Computed values

CaCuO2 (space group Cmmm), (110) surface, 8.1 Å film; HSE06; theoretical band-gap energy 0.00 eV [lab value: bulk CaCuO2 (P4/mmm): band gap 1.5 eV]